Calculated properties

With MVS, we obtain for a (110) slab of ordered Ga0.5Al0.5Sb (Pca2_1, #29) (10.6 Å film) a calculated smallest direct gap of 0.734 eV.